DFT results

trigonal RuIr(0001) surface [P-3m1, No. 164], 8.6 Å thick film by PBE (remark: doubtful: it includes the strain energy of another functional's geometry) -> surface formation energy 2.17 J m-2
rhombohedral InGaNAs(11-20) surface [R3m, No. 160], 3.8 Å thick film by PET-MAD-S 1.6 (machine-learned potential) -> surface formation energy 0.56 J m-2
orthorhombic Pd2GeSi(100) surface [Pmn21, No. 31], 3.5 Å thick film by r2SCAN (remark: doubtful: it includes the strain energy of another functional's geometry) -> surface formation energy 1.18 J m-2
tetragonal Ca3BN3(110) surface [P4/mmm, No. 123], 5.0 Å thick film by SevenNet-0+D3(BJ) (machine-learned potential) -> surface formation energy 0.76 J m-2
altaite (PbTe), (110) facet, 13.6 Å thick film by revPBE (remark: doubtful: it includes the strain energy of another functional's geometry) -> surface formation energy 0.15 J m-2
CaTa2O6 [P42/mnm], (100) surface, 9.8 Å film by LDA (remark: doubtful: it includes the strain energy of another functional's geometry) -> surface formation energy 1.07 J m-2
zinc-blende InSb [F-43m], (110) surface, 14.1 Å film by PET-OMAD-S (machine-learned potential) -> surface formation energy 0.42 J m-2
trigonal Ni2In3(0001) surface [P-3m1, No. 164], 10.6 Å thick film by WC (remark: doubtful: it includes the strain energy of another functional's geometry) -> surface formation energy 1.19 J m-2
FeB-type HfSi(100) surface, 6.8 Å thick film by PET-MAD-S 1.6 (machine-learned potential) -> surface formation energy 2.76 J m-2
Li2AgP [P63/mmc], (0001) surface, 11.5 Å film by PBE -> surface formation energy 0.45 J m-2
monoclinic InGa4As3Sb2(010) surface [Cm, No. 8], 6.3 Å thick film by PET-OMAD-S (machine-learned potential) -> surface formation energy 0.55 J m-2
GeSiC2 [R3m], (11-20) surface, 9.5 Å film by PBE (remark: doubtful: it includes the strain energy of another functional's geometry) -> surface formation energy 1.73 J m-2
scheelite-type RbTcO4(001) surface, 9.8 Å thick film by PET-OMat-S (machine-learned potential) -> surface formation energy 0.12 J m-2
CsKSnCl6 [F-43m], (110) surface, 3.7 Å film by WC (remark: doubtful: it includes the strain energy of another functional's geometry) -> surface formation energy 0.10 J m-2
thortveitite (Sc2Si2O7), (110) facet, 5.1 Å thick film by PBEsol -> surface formation energy 1.04 J m-2
B31 NiSi(001) surface, 5.6 Å thick film by PBE -> surface formation energy 1.88 J m-2